Calculated properties

r²SCAN run on amorphous InGaZnO4 of low density (5.53 g/cm³), In atom (neighbours O at 2.04, 2.05, 2.05 and 2.16 Å; nearest metal Zn at 3.21 Å; 2.32 Å from the defect) at an O vacancy (charge +2; the missing O was bonded to 3 In and 1 Ga; nearest metals Ga at 2.1 Å, In at 2.3 Å, In at 2.6 Å, In at 2.6 Å and Ga at 3.3 Å) (remark: not checked against measurements; a learned potential made the glass; includes a lasting rearrangement of the glass; without the cell's charged background, about 0.2 eV higher per unit of positive charge; with the core hole its sign may differ) finished: ΔE_B(In 1s, initial state) with respect to the pristine-film In average = 0.65 eV, defect-induced initial-state shift in the In 1s binding energy of the same atom = 0.79 eV